{"compound": "GaIn3P4", "space_group": "Amm2, #38", "system": "+1.5% biaxial strain in the (001) plane", "method": "PET-OMat-S (machine-learned potential)", "E_strained − E_unstrained [meV atom⁻¹]": 3.072, "average of the two in-plane principal stresses (tension taken as positive) [GPa]": 1.296}